According to MACE-MPA-0 (machine-learned potential), Hf2ZrNbO8 in Pmm2 (-1.2% biaxial strain in the (010) plane) has a strain energy Es of 2.848 meV per atom and a mean biaxial stress (tension positive) of -3.439 GPa.